First-principles data

Crystal  System  Theory  Shortest interfacial Cl–Si bond, adsorbate Cl to surface Si [Å]  Shortest interfacial Cl–Ta bond, adsorbate Cl to surface Ta [Å]
Cl_ad on the Si-terminated TaSi2(10-12) slab already bearing 3.9 N(CH3)2 adsorbates per nm²  1.53 nm² cell  rev-vdW-DF2  2.29  2.68